Simulation summary

| Crystal | Symmetry | Case | Theory | Remark | Result |
|---|---|---|---|---|---|
| t-HfO2:Sr (P42/nmc) with 6.25% Sr on the cation sublattice and 3.12% charge-compensating V_O on the O sublattice | - | in-plane lattice fixed to the polar phase's (111) plane at -2% biaxial strain, most stable orientation of this phase, one Hf30Sr2O62 special quasirandom structure | r²SCAN | not checked against measurements; the tetragonal cell is distorted, and is tetragonal only on average | shortest axis of the pseudocubic unit cell 5.094 angstrom; middle pseudocubic lattice parameter 5.100 angstrom; length of the longest pseudocubic cell edge 5.183 angstrom |
| gas-phase EI fragmentation BrF3 + e⁻ → [BrF2]⁺ + F + 2e⁻ | - | - | r2SCAN-D4//ωB97X-D3(BJ) | not checked against measurements | 0 K thermochemical threshold energy 13.09 eV |
| bixbyite-phase In2O3(111) after hydroxylation, with 3.4 OH/nm² in bridging positions | - | surface O atom (bonded to H and 3 In; 0.3 Å below the surface's top heavy atom; one of 3 alike) | PBEsol ΔSCF on r2SCAN+rVV10 geometries | - | vacuum-referenced O 1s core-level binding energy calibrated against one experimental peak 536.39 eV; XPS chemical shift of O 1s from the substrate component 2.33 eV |
| near-interface trivalent silicon (two Si back bonds, one O back bond), HfO2/SiO2 bilayer on Si(001) | - | 0.5 Å into the Si from interface 4, the lower (001) face of Si against SiO2, total charge 0, reaction: among the atoms of Si-H + HF, a step that breaks Si-H, O-H and Hf-F and forms Si-F, Hf-H and H-H | r2SCAN+rVV10 | one path at one site in one model; a more direct path may be much lower; not checked against measurements | transition-state energy ETS referenced to the isolated neutral passivated dangling bond and HF(g) 0.92 eV |
| H3PO4-mediated Al–O bond scission in the Al2O3 model cluster Al(OH)2(H2O)-OAl(OH)2(H2O) in water | - | 3 additional explicit H₂O, etchant at 1 mol L⁻¹, path starting with binding of the new group at the metal center | ωB97M-V/SMD//B3LYP-D4 | this method missed its lab check; includes the metal's uptake of water; the metal may hold too few waters; forms with a further bridge, which can be much lower, were left out | ΔGRC relative to isolated reactants (T = 25 °C) -14.5 kJ mol⁻¹; relative Gibbs energy of TS1 (Al-O formation, 25 °C, separated reactants taken as zero) 10.1 kJ mol⁻¹; intermediate free energy referenced to the free reactants (bond not yet broken, entering group other than water bonded to the metal, 25 °C) -60.3 kJ mol⁻¹; Gibbs energy of the Al–O cleavage transition state (TS2) at 25 °C measured from the reactants at infinite separation -8.6 kJ mol⁻¹; G_rel of the product complex (25 °C, reference: infinitely separated reactants) -33.2 kJ mol⁻¹ |
| bare TiN(100) | - | inhibitor layer of acetic acid (bound by AcOH → C2H3O2* + ½ H2), 1.78 nm² cell | optB88-vdW//r2SCAN+rVV10 | r2SCAN+rVV10 missed its lab check on layers' densities and losses | areal density at saturation (limit: no sites left, or further molecules bound more than 1.5 eV less strongly than the first) 5.6 molecules per nm² |
| SiHOCH(CH2N(CH3)2)(CH3) adsorbed on the Cu(111) surface | - | - | rev-vdW-DF2 | - | shortest adsorbate-to-substrate Si–Cu bond distance 2.31 angstrom; C–C bond distance in the adsorbate 1.52 angstrom; C–N bond length in the adsorbate 1.48 angstrom; C–O bond length in the adsorbate 1.42 angstrom; O–Si bond length in the adsorbate 1.68 angstrom; Si–H bond length in the adsorbate 1.50 angstrom |
| MeOH adsorbed on bare RuAl(110) | - | coverage 1.00 per nm², intact | rev-vdW-DF2 | the same calculation in r2SCAN+rVV10 missed its lab check | adsorption energy, negative when adsorption is favourable -0.70 eV |
| a free-standing (011) film of 8 cation layers cut from polar orthorhombic (Pca21) ZrO2 | - | polar axis c, at -3% biaxial strain, with 1 × (OH⁻ added on the positive face and H⁺ added on the negative face) per 36 Å² cell | PBEsol on r2SCAN+rVV10 geometries | not checked against measurements; it may have no barrier to the lower form; only metastable | E_surf (mean of both faces, relative to the equally strained crystal and free H2O at 0 K) 0.99 J/m^2; energy relative to the bulk monoclinic (P21/c) phase without strain and free H2O at 0 K 384.8 meV per cation |
| interstitial vanadium inside the layer in free-standing monolayer 2H-MoTe2 | - | - | HSE06 | such values missed their lab check | (0/+1) donor level above the valence band 0.61 eV; (0/+1) donor level below the conduction band 0.95 eV; ε(+1/0) − E_vac -4.60 eV |
| β-Ga2O3 (010), clean surface | - | reaction Ga* + 2 Zn(CH3)2(g) → [2 Zn in Ga's place, with 1 CH3 adsorbed]* + Ga(CH3)3(g) at a top Ga atom (originally bonded to 3 O), A = 1.37 nm² per surface cell | r2SCAN+rVV10 | not checked against measurements; the surface is metastable, as it has a lower form | calculated reaction energy of the conversion reaction -2.77 eV |
| a-InZnO (In:Zn = 1:2) | - | In atom (bonded to 5 O and 1 H; to 5 O without the defect; 1.96 Å from the defect) at interstitial H (charge -1; as H on metal; nearest metals Zn at 1.6 Å, In at 2.0 Å, Zn at 2.3 Å, Zn at 2.8 Å and In at 3.3 Å) | HSE06 on r2SCAN geometries | such values missed their lab check, which had only other elements; a learned potential made the glass; usually not the lowest form at this charge | ¹¹⁵In quadrupolar coupling constant C_Q 165 MHz |
| 3C-SiC | F-43m | Al on C's site, charge +3, 2 unpaired electrons, Al relaxed off the site, like an interstitial beside a vacancy, no free-carrier scattering, 1e20 defects/cm³ | PBEsol (partly with r2SCAN force constants) + T-matrix and Boltzmann transport | the same calculation in r2SCAN missed its lab check on dopants that give free carriers; the defect's scattering is probably a little low; leaves out scattering by the defect's spin or reorientation; from a small supercell, whose images affect the defect strongly | defect contribution to the mean phonon scattering rate at 2 THz 1.5 ns⁻¹; defect contribution to the mean phonon scattering rate at 3 THz 13 ns⁻¹; defect contribution to the mean phonon scattering rate at 4 THz 150 ns⁻¹; defect contribution to the mean phonon scattering rate at 6 THz 230 ns⁻¹; defect contribution to the mean phonon scattering rate at 8 THz 190 ns⁻¹; defect contribution to the mean phonon scattering rate at 12 THz 200 ns⁻¹ |
| amorphous mixed oxide of indium, gallium and zinc in the atomic proportions 4:2:3 | - | Zn atom (bonded to 4 O; 3.34 Å from the defect) at interstitial H (charge -1; as H on metal; nearest metals In at 1.9 Å, In at 2.1 Å, In at 3.0 Å, Zn at 3.3 Å and Ga at 3.6 Å) | LAK on r2SCAN geometries | such values missed their lab check; a learned potential made the glass; usually not the lowest form at this charge | ⁶⁷Zn C_Q -33.8 MHz |
| gas-phase reaction PtMe2(cod) + SiH4 → PtHMe(cod) + SiH3Me | - | cod: 1,5-cyclooctadiene | r2SCAN-D4//PBE0-D3(BJ) | not checked against measurements | ΔH_rxn at 298 K -34.9 kJ mol⁻¹ |
| reduced-density amorphous InGaZnO4 (ρ = 4.75 g cm⁻³) | - | O atom (bonded to 1 In, 1 Ga and 2 Zn; to 1 In, 1 Ga and 1 Zn without the defect; 3.55 Å from the defect) at interstitial H (charge -1; as H on metal; nearest metals In at 1.8 Å, Ga at 2.8 Å, In at 3.1 Å, In at 3.1 Å and Zn at 3.2 Å) | HSE06 on r2SCAN geometries | such values missed their lab check; a learned potential made the glass; usually not the lowest form at this charge; the sign means little, as η is near 1 | ¹⁷O C_Q 3.24 MHz |